Computed values

crystal	system	functional	remark	result
interstitial O near the interface of amorphous Al2O3 on amorphous In3GaZn2O8	2.5 Å into the amorphous In3GaZn2O8 from interface 2, bonded to 1 Ga + 2 In + 1 Zn at charge +1, bonded to 3 In + 1 Zn at charge -2	TASK	one site in one model; a metastable level in HSE06; the glass itself may hold the carrier; not converged with the cell's size; the same calculation in HSE06 missed its lab check	0/-1 CTL referenced to the VBM of amorphous In3GaZn2O8 1.28 eV; -1/-2 CTL referenced to the VBM of amorphous In3GaZn2O8 0.79 eV
O vacancy next to 2 substitutional N on 2 neighboring O sites, near the interface of amorphous HfO2 on amorphous In3GaZn2O8	0.1 Å into the amorphous HfO2 from interface 1	HISS	one site in one model; involves a charge at which two N have bonded as N2 or its anion; the defect moves or rebonds away from this site; the same calculation in HSE06 missed its lab check	+6/+5 CTL referenced to the VBM of amorphous In3GaZn2O8 1.82 eV; +5/+3 CTL referenced to the VBM of amorphous In3GaZn2O8 1.97 eV